DFT results

Compound & Space group & Case & Method & Remark & Result \\
\hline
ScGaAl$_2$N$_4$ & P3m1, No. 156 & +1% uniaxial strain along [0001] & TASK & - & calculated lowest direct bandgap 4.132 eV \\
Ga$_3$AlAsSb$_3$ & Pmm2, No. 25 & +2.4% biaxial strain in the (100) plane & SevenNet-0 (machine-learned potential) & - & cell volume per atom 29.1 Å^3/atom \\
Nb$_4$CN$_3$ & P2/m, No. 10 & - & HSE06 hybrid DFT & - & calculated band gap E$_g$ 0.00 eV \\
Eu$_4$CdSTe$_4$ & R3m, No. 160 & - & PET-OMat-S (machine-learned potential) & - & lowest optical phonon frequency at Γ (imaginary shown as negative) 30.80 1/cm \\
c-zirconia & - & - & DFT (PBEsol) & - & frequency of the highest optical mode at Γ in the computed cell 677.5 1/cm \\
Cu$_2$ZrP$_2$ & P$\bar{3}$m1, No. 164 & - & PET-OMat-S (machine-learned potential) & - & cell volume per atom 15.6 Å^3/atom \\
Ba$_2$AsTaO$_6$ & Fm$\bar{3}$m, No. 225 & - & r2SCAN meta-GGA & - & calculated lowest direct bandgap 2.612 eV \\
RuAl$_2$ & I4/mmm, No. 139 & +0.75% uniaxial strain along [001] & HISS & - & cell volume per atom 13.5 Å^3/atom \\
CoRhO$_4$ & P2/m, No. 10 & - & rVV10 & doubtful: the cell and its end members may not have kept one structure & CoO$_2$–RhO$_2$ mixing energy (R$\bar{3}$m endmembers as reference) 19.32 meV/atom \\
GeHfO3 & P21/m & - & MS2 & - & m$_e$* 0.82 m_e \\
Zn2Cd3Te5 & I-4m2 & - & r2SCAN meta-GGA & doubtful & static dielectric constant ε$_0$ 10.8 \\
V3MoN4 & P-6m2 & - & HSE06 hybrid DFT & - & cell volume per atom 8.7 Å^3/atom \\
Sc$_2$O$_2$S (scandium oxysulfide) & P$\bar{3}$m1, No. 164 & - & DSH & - & calculated lowest direct bandgap 4.371 eV \\
Zn$_4$Se$_3$Te & R3m, No. 160 & - & DFT-LDA & without LO-TO splitting & ω$_{max}$(Γ) 245 1/cm \\
LiCuSe & F$\bar{4}$3m, No. 216 & - & SG4 & - & lowest optical phonon frequency at Γ (imaginary shown as negative) 134.2 1/cm \\
MgCd$_3$O$_4$ & Cmmm, No. 65 & - & SevenNet-l3i5 (machine-learned potential) & - & cell volume per atom 12.7 Å^3/atom \\
K$_2$PdPt$_2$Te$_4$ & Fmmm, No. 69 & - & PET-OMAD-S (machine-learned potential) & - & formation enthalpy -0.51 eV/atom \\
PdSnBi$_2$ & Cmmm, No. 65 & - & DFT (PBEsol) & - & cell volume per atom 26.7 Å^3/atom \\
Na$_2$InYI$_6$ & R3, No. 146 & - & r2SCAN meta-GGA & - & calculated lowest direct bandgap 2.923 eV \\
Mg3Se2Te & Imm2 & - & DFT (PBEsol) & - & bulk modulus 43 GPa \\
BaCa$_3$Al$_8$ & P3m1, No. 156 & - & DFT-LDA & doubtful: it includes the strain energy of another functional's geometry & formation enthalpy -0.31 eV/atom \\
LaCu$_4$In & F$\bar{4}$3m, No. 216 & +2% biaxial strain in the (001) plane & PET-OMat-S (machine-learned potential) & - & cell volume per atom 17.2 Å^3/atom \\
Cu$_2$GaTlS$_4$ & I$\bar{4}$2m, No. 121 & - & r2SCAN+D3(BJ)-ATM & - & formation enthalpy -0.56 eV/atom \\
SnGe4 & R3m & -1.6% uniaxial strain along [0001] & r2SCAN meta-GGA & - & cell volume per atom 25.0 Å^3/atom \\
Nb$_2$TiNi & P4mm, No. 99 & - & HSE06 hybrid DFT & - & calculated band gap E$_g$ 0.00 eV \\
ScRh$_3$B$_2$ & P6/mmm, No. 191 & +4.5% shear strain between [0001] and [1-100] & r2SCAN meta-GGA & - & lowest optical phonon frequency at Γ (imaginary shown as negative) -28.58 1/cm \\
Ba$_2$CdO$_3$ & Immm, No. 71 & - & SCAN+rVV10 & - & cell volume per atom 18.0 Å^3/atom \\
GaSc$_4$InN$_6$ & P3m1, No. 156 & - & DFT (PBEsol) & - & formation enthalpy -1.36 eV/atom \\
AgInSb & Ima2, No. 46 & - & DFT (PBEsol) & - & electronic density of states near the Fermi level (within about 0.2 eV) 0.419 states/eV per atom; Voigt–Reuss–Hill shear modulus 13.71 GPa; Hill-averaged Young's modulus 38.62 GPa; directionally averaged bare plasma frequency 6.103 eV; bulk resistivity × MFP, directional mean 12.26 10⁻¹⁶ Ω m²; ν$_{VRH}$ 0.408 \\
Zr6Al2GaN3 & C2/m & - & SevenNet-0 (machine-learned potential) & - & v$_t$ (polycrystal) 2.682 km s⁻¹; Debye temperature Θ$_D$ from the average sound velocity 352.1 K \\
H$_2$As$_2$ZrO$_6$ & P$\bar{3}$m1, No. 164 & on the lattice of H2P2ZrO6 & SevenNet-l3i5+D3(BJ) (machine-learned potential) & without LO-TO splitting & ω$_{max}$(Γ) 2241 1/cm \\
InAu$_5$Al & P4/mmm, No. 123 & - & r2SCAN+SOC & - & cell volume per atom 18.2 Å^3/atom \\